Compound & Case & Theory & Remark & Result \\
\hline
melt-quenched amorphous InGaZnO4 (quench rate 3 K/ps) & O atom (bonded to 1 In and 2 Zn; 3.83 Å from the defect) at interstitial H (charge -1; as a hydroxyl; nearest metals In at 2.5 Å, Zn at 2.6 Å, In at 2.6 Å, Ga at 2.8 Å and Zn at 2.8 Å) & r2SCAN & such values missed their lab check; a learned potential made the glass; it may ionize in a larger cell; metals trap two of the electrons, and in HSE06 such forms are almost never as stable as charge +1 & electric quadrupole coupling constant C_Q of the O-17 nucleus 4.20 MHz; quadrupolar asymmetry 0.04 \\
amorphous Ga-Zn oxide (Ga:Zn = 5:1) & O atom (bonded to 2 Ga and 1 Zn; 3.11 Å from the defect) at interstitial H (charge +1; as a hydroxyl; nearest metals Ga at 2.3 Å, Ga at 2.4 Å, Zn at 2.4 Å, Ga at 2.7 Å and Ga at 2.8 Å) & LAK on r2SCAN geometries & such values missed their lab check; a learned potential made the glass & electric quadrupole coupling constant C_Q of the O-17 nucleus 5.44 MHz \\